Calculated properties

## ordered InAs₀.₈₇₅P₀.₁₂₅ (F4̄3m)
HSE06 results
magnetic moment: 0.00 Bohr magnetons per atom

## TaTe4 (P4/ncc)
r2SCAN+rVV10 results
magnetic moment: 0.00 Bohr magnetons per atom

## ScAu2In (Fm-3m)
r2SCAN results
magnetic moment: 0.00 Bohr magnetons per atom

## NbV2C (Cmcm)
r2SCAN results
magnetic moment: 0.00 Bohr magnetons per atom